Computed values

Formula; Symmetry; System; Theory; Remark; Result
amorphous In-Ga-Zn-O (In:Ga:Zn = 2:1:1); -; "O atom (bonded to 3 In and 1 Zn; 2.87 Å from the defect) at interstitial H (charge +1; as a hydroxyl; nearest metals Ga at 2.3 Å, Zn at 2.5 Å, In at 2.7 Å, Ga at 2.7 Å and Zn at 2.8 Å)"; r²SCAN; "not checked against measurements; a learned potential made the glass; without the cell's charged background, about 0.2 eV higher per unit of positive charge; with the core hole its sign may differ"; "initial-state O 1s binding energy relative to the average for oxygen in the defect-free film 0.17 eV; O 1s binding energy shift in the initial-state approximation, relative to the same atom without the defect 0.06 eV"
clean tungsten (110) surface; -; "WCl5 adsorbed on a full inhibitor layer of acetic acid (bound by AcOH → C2H3O2* + ½ H2; 7.4 per nm²), in-plane cell area 1.48 nm²"; optB88-vdW//r2SCAN+rVV10; "not checked against measurements; the adsorbed precursor is ionized, so this holds only at about one per cell"; E_ads of the molecule (negative = bound) -1.31 eV
N-doped Si (Fd-3m, 3.9×10²⁰ cm⁻³, 0.781 at.% substitutional N); -; without spin-orbit coupling, r2SCAN cell size and shape kept as before doping, periodically spaced neutral dopants, local point group 3m; r²SCAN; "not checked against measurements; another form is close in energy, and other methods may prefer it"; "percentage contribution of nitrogen to the conduction band minimum (CBM) 4.1 %; conduction band edge spin splitting (minority minus majority) -0.121 eV"
gaseous W(NtBu)2Br2; -; -; PBE0-D3(BJ); -; "dipole moment μ 3.63 D; E(HOMO) -7.08 eV; computed E_gap (HOMO-LUMO) 4.99 eV; ZPE 670.9 kJ/mol; absolute entropy at 298 K (standard state) 586 J/(mol K); harmonic wavenumber of the most intense infrared absorption 1302 1/cm"
tetragonal ZrO2; -; Pd_i; HSE06; -; "nearest-neighbour distance d_NN of Pd (neighbour: O), charge +4 1.96 angstrom; nearest-neighbour distance d_NN of Pd (neighbour: O), charge +2 1.95 angstrom; nearest-neighbour distance d_NN of Pd (neighbour: O), charge +1 2.13 angstrom; nearest-neighbour distance d_NN of Pd (neighbour: O), charge 0 2.22 angstrom"
reactant-side complex (gas-phase ligand exchange, TaF5 + Al(C2H5)3 → Ta(C2H5)F4 + Al(C2H5)2F); -; multiplicity = 1; PBE0-D3(BJ)//ωB97X-D3(BJ); not checked against measurements; 298 K enthalpy referenced to the isolated reactants -44.6 kJ/mol
InP; F-43m, #216; undissociated screw dislocation, Burgers vector 1/2⟨110⟩, line along ⟨110⟩, core structure: glide set, reconstructed with a double period, dipole array with cores 20 Å apart; r²SCAN; not checked against measurements; "minimum indium-phosphorus bond length at the dislocation core 2.52 angstrom; largest In–P bond distance in the core region 2.69 angstrom; homonuclear P-P bond length at the core 2.26 angstrom; homonuclear In-In bond length at the core 2.95 angstrom"
a Si dangling bond (backed by two Si and one O) near the interface of HfO2 on Si(001); -; 0.4 Å into the Si from interface 1, the upper (001) face of Si against HfO2, total charge 0, reaction: Si• + H2 → Si-H + H; LC-ωPBE + transition-state theory with a kT/h prefactor; "one path at one site in one model; the released atom ends up bonded, not free; an end point may not be fully relaxed; more than one step, with one saddle converged; the same calculation in HSE06 missed its lab check"; "log10(k_f/s⁻¹) with zero-point energy correction at 125 °C 5.3; log10(k_f/s⁻¹) with zero-point energy correction at 400 °C 8.6"
clean ruthenium (0001) surface; -; "tetrakis(dimethylamido)hafnium adsorbed on a full inhibitor layer of ethanol (bound by EtOH → C2H5O* + ½ H2; 5.7 per nm²), less one molecule per cell,, in-plane cell area 1.57 nm²"; rev-vdW-DF2//r2SCAN+rVV10; "not checked against measurements; the inhibitors move aside, over an unknown barrier"; E_ads of the molecule (negative = bound) -0.27 eV
Cu(C2H5)(acac) + Zn(C2H5)(acac) product channel of the gas-phase Cu(acac)2 + Zn(C2H5)2 reaction; -; acac: acetylacetonate; PBE0-D3(BJ)//ωB97X-D3(BJ); not checked against measurements; Δ_rH(298 K) 13.2 kJ/mol
SiO2 on the polar faces of 4H-SiC; -; "C atom (bonded to 1 C at 1.48 Å and 4 Si at 1.70 to 2.06 Å; 2.4 Å from the defect's centre; 4.0 Å into the 4H-SiC from the interface at the C face (000-1) of 4H-SiC) at interstitial C (charge -2; 5.9 Å into the 4H-SiC from the interface at the C face (000-1) of 4H-SiC) in a stack"; r2SCAN ΔSCF on HSE06 geometries; "atoms' shifts narrowly missed their lab check; one small model of the interface; includes a wider rearrangement of the stack; atoms move off their sites"; C 1s core-level shift relative to the same atom in the defect-free structure -2.39 eV
C diffusion toward the bulk at the Si-terminated PtSi(011) surface; -; axes b < a < c, 1.3 C atoms/nm², from its most stable site on the surface to that up to 2.37 Å deep; r2SCAN+rVV10 + harmonic transition-state theory on rescaled rev-vdW-DF2 geometries and vibrations; "not checked against measurements; the saddle leads to a state with a displaced host atom"; "log₁₀[k(200 °C)/s⁻¹] -2.5; log₁₀[k(300 °C)/s⁻¹] 0.2; log₁₀[k(400 °C)/s⁻¹] 2.1"
the gas-phase dissociative electron attachment e⁻ + CHFCl → CHCl⁻ + F; -; -; B2GP-PLYP-D3(BJ)//ωB97X-D3(BJ); not checked against measurements; reaction threshold energy from thermochemistry at 0 K 3.62 eV
a-InGaZnO4 obtained at a quenching rate of 270 K ps⁻¹; -; "Ga atom (bonded to 5 O; 3.83 Å from the defect) at an O vacancy (charge 0; the missing O was bonded to 1 In, 2 Ga and 1 Zn; nearest metals In at 1.2 Å, Ga at 1.7 Å, Ga at 2.3 Å, Zn at 2.6 Å and In at 3.6 Å)"; r²SCAN; "such values missed their lab check; a learned potential made the glass"; "C_Q (e²qQ/h) of ⁷¹Ga 14.8 MHz; η (EFG) 0.88"
aqueous cleavage of the Si-C bond of Si(OH)3-CH2NH2 (a cluster model of a low-k film, as made or after a plasma) by OH⁻; -; associative pathway, 3 additional explicit waters, etchant concentration 1 mol/L; LC-ωPBE-D3(BJ)/SMD//B3LYP-D4; "this method missed its lab check; the change with temperature is unreliable"; log₁₀(k_TST/s⁻¹) per bond (80 °C, [etchant] = 1 M) -3.9
reaction RhH(CO)4(g) + e⁻ → RhH(CO)3⁻(g) + CO⁺(g) + e⁻; -; -; r2SCAN-D4//ωB97X-D3(BJ); not checked against measurements; reaction threshold energy from thermochemistry at 0 K 13.31 eV
the aqueous cleavage of the Si-N bond of Si(NH2)2F-NHSiH3 (a cluster model of silicon nitride) by acid hydrolysis with H3O⁺; -; 2 further explicit waters, etchant at 1 mol/L, an alternative to the lowest path found, associative path; DLPNO-CCSD(T)/CBS//B3LYP-D4 plus ωB97M-V/SMD solvation; "this method missed its lab check; rough, as a constrained structure stands in for a saddle; ωB97M-V's Si-N barriers are far below those from measured etch rates"; ΔG‡(25 °C, largest rise from reactants or any earlier minimum) 72.8 kJ/mol
reactant complex (RC) for the abstraction MoOCl3(g) + CH3(g) → MoOCl2(g) + CH3Cl(g); -; multiplicity = 3; PBE0-D3(BJ)//ωB97X-D3(BJ); not checked against measurements; 298 K enthalpy referenced to the isolated reactants -38.7 kJ/mol
gaseous SeHPh; -; name: hydrido(phenyl)selenium; binary-encounter-Bethe (BEB) theory on Hartree-Fock orbitals with an ωB97M-V threshold; not checked against measurements; "ionization rate constant K_iz for Maxwellian electrons at T_e = 2 eV 8e-16 m³/s; ionization rate constant K_iz for Maxwellian electrons at T_e = 3 eV 5.1e-15 m³/s; ionization rate constant K_iz for Maxwellian electrons at T_e = 5 eV 2.8e-14 m³/s; ionization rate constant K_iz for Maxwellian electrons at T_e = 10 eV 1.3e-13 m³/s"
amorphous Si3N4 with 4.3 F and 4.3 NH per nm²; -; reaction F* + RuO4 → RuO4F* (bound by one of its O in the place of that F), 1.16 nm² cell, gas at 10 Pa; transition-state theory on optB88-vdW//r2SCAN+rVV10; "r2SCAN+rVV10 missed its lab check on sticking probabilities; a higher saddle may lie on the way; its edge-sharing tetrahedra may be unusually reactive; one patch of a glass that a learned potential made; the product can fall back, so it assumes a further step that takes 1 s; the slab has a lower form; with estimated vibrations"; "log10 of the net rate per site in s⁻¹ at 150 °C, ignoring competing reactions -23.1; log10 of the net rate per site in s⁻¹ at 250 °C, ignoring competing reactions -21.2; log10 of the net rate per site in s⁻¹ at 350 °C, ignoring competing reactions -19.9; log10 of the net rate per site in s⁻¹ at 450 °C, ignoring competing reactions -19.0"
gaseous GaH3(OH2); -; name: aquatrihydridogallium; binary-encounter-Bethe (BEB) theory on Hartree-Fock orbitals with an ωB97M-V threshold; not checked against measurements; "ionization rate constant K_iz for Maxwellian electrons at T_e = 2 eV 2.3e-16 m³/s; ionization rate constant K_iz for Maxwellian electrons at T_e = 3 eV 1.8e-15 m³/s; ionization rate constant K_iz for Maxwellian electrons at T_e = 5 eV 1.1e-14 m³/s; ionization rate constant K_iz for Maxwellian electrons at T_e = 10 eV 5e-14 m³/s"
breaking of the silicon–oxygen bond of Si(OSiH3)2F-OSiH3, a cluster mimicking SiO2, by the F⁻ anion with the NH4⁺ cation in water; -; 1 M pre-complexed etchant, +3 explicit H2O, associative route; ωB97M-V/SMD//B3LYP-D4; this method missed its lab check; "electronic energy of the third intermediate (an adduct) with respect to the isolated reactants -34.8 kJ/mol; electronic energy of the adduct formed as the fourth intermediate, taking the reactants at infinite separation as zero -34.2 kJ/mol; ΔE_elec of TS4 (Si–O cleavage) vs. separated reactants -28.0 kJ/mol; electronic energy of the post-reaction complex with respect to the separated reactants -60.4 kJ/mol"
amorphous In-Ga-Zn oxide (In:Ga:Zn = 1:3:6); -; O atom (bonded to 3 Zn at 1.86 to 1.92 Å) (the higher in coupling of 2 such), defect-free, quenched sample 1; HSE06 on r2SCAN geometries; "such values missed their lab check; a learned potential made the glass"; nuclear quadrupole coupling constant C_Q of ¹⁷O 4.69 MHz
alpha-quartz SiO2; P3221; B on Si's site next to Ge on Si's site, charge -1, atom: Ge with 4 O at 1.71 to 1.76 Å, part of the defect; r²SCAN; -; ground-state Bader charge of Ge 2.56 e
Σ29 (520)[001] symmetric tilt grain boundary in fcc Cu; -; -; r2SCAN + Landauer transport; this method missed its lab check; "specific resistance (resistance × area) 0.147 fΩ m²; average electron reflection coefficient 14.5 %; Landauer conductance per unit area 0.9835 ×10¹⁵ S/m²"
Al0.67Sc0.33N in the NaCl (B1) structure with 12.5% titanium on the metal sites and compensating metal vacancies on 4.17% of them; -; fully relaxed, single Al24Sc16Ti6N48 SQS; r2SCAN+rVV10; not checked against measurements; unit-cell dimension a 4.241 angstrom
surface decomposition of SiF2N(CH3)2* to SiFN(CH3)2* + F* on the Si termination of TaSi2(10-12); -; -; r2SCAN+rVV10//rev-vdW-DF2; not checked against measurements; energy change of the surface reaction, each species adsorbed on its own 0.68 eV
O vacancy in amorphous In–Ga–O with a cation ratio In:Ga of 1:5; -; 180-atom supercell, sample 3, E_F at the CBM, referenced to ½O2; r²SCAN; "a learned potential made the glass; not checked against measurements"; "formation energy at the most stable site in charge state +2 2.47 eV; formation energy at the most stable site in charge state 0 2.99 eV"
gaseous IrCl(CO)3⁺; -; doublet, cation of: tricarbonylchloroiridium; ωB97X-D3(BJ); -; "lowest net spin N_α − N_β on one CO ligand (Hirshfeld partitioning) 0.00; highest spin population of a single coordinated CO from Hirshfeld analysis 0.04"
amorphous In-Ga-Zn oxide (In:Ga:Zn = 4:2:3); -; Zn atom (bonded to 4 O at 1.88 to 1.99 Å), defect-free, quenched sample 4; r2SCAN with semicore states; "such values missed their lab check; a learned potential made the glass"; ⁶⁷Zn quadrupole coupling C_Q (eQV_zz/h) -24.1 MHz
single Mo adatom on clean ZrN(100); -; non-reacted adsorption configuration; PBEsol; the same calculation in r2SCAN+rVV10 missed its lab check; binding energy relative to the free atom (positive = bound) 3.62 eV
A-La2O3; -; Vac_O, on O bonded to 6 La at 2.73 Å on average, magnetization 1 μB per cell at charge +1 and 0 μB per cell at charge 0; HSE06; "the host also self-traps holes; such values missed their lab check"; PL FWHM (0 K, hole capture, initial charge 0) 0.39 eV